InAlP2 (P-4m2) with Te on 3.12% of the P sites (6.8×10²⁰ cm⁻³), ordered alloy, periodic array of neutral dopants, at the undoped r2SCAN lattice by DFT (r2SCAN) (remark: the same calculation in HSE06 missed its lab check) => change in the electron optical mass on including SOC (rigid bands of the undoped host filled with as many electrons) 1 %